r²SCAN predicts that Rb5Hf2F13 (C2/m) has a me* of 0.60 m_0.

r2SCAN+rVV10 gives C11H9ClN2O4 (P-1) a me* of 18.00 m_0.

r²SCAN gives K5NpO5 (C2) a me* of 1.10 m_0.

r2SCAN+rVV10 predicts that C16H9ClF3N3O2 (Pc) has a me* of 12.00 m_0.

r²SCAN predicts that Na3Pb2US6 (C2/m) has a me* of 26.00 m_0.

r²SCAN predicts that Li2CuN (Pnma) has a me* of 0.29 m_0.

r²SCAN predicts that Sr(BF4)(PF6) (P-62m) has a me* of 0.66 m_0.

r2SCAN+rVV10 gives BaZnGeSe4 (Ama2) a me* of 0.43 m_0.